Crystal; Space group; Theory; Calculated band gap [eV]
YCl₂F; Immm, #71; HSE06 hybrid DFT; 5.7